Computed values

r2SCANh run on xenotime terbium(III) phosphate finished: total (electronic + ionic) dielectric constant = 8.2 [measured: static permittivity = 8.5 (ceramic, microwave frequency)]
LDA run on PbO in P4/nmm finished: total (electronic + ionic) dielectric constant = 16.1 [measured: static permittivity = 25.9 (tetragonal, 298 K)]